DFT results

## L12 MnPt3, palladium atom occupying a platinum lattice site, 1 in 24
HSE06 hybrid DFT results
substitutional energy: 0.12 eV